Computed values

Crystal, Symmetry, Case, Theory, Ionization potential [eV]
ZnHgMg2Te4 (11-20) surface, No. 156, 6.7 Å thin film, DFT-PBEsol, 5.50